Computed values

HSE06 gives an Au–Bi defect pair (AuSi–BiSi) in Si (charge -1, spin 1/2, about C1 symmetry, nucleus: Bi with 3 Si at 2.62 Å and 1 Au at 2.78 Å, part of the defect, 3.81 Å from the atom with the most spin) (remark: the isotropic part lacks core polarization) an isotropic hyperfine constant a_iso of bismuth-209 of -162 MHz and a b for ²⁰⁹Bi (A∥ = a + 2b) of -1.55 MHz.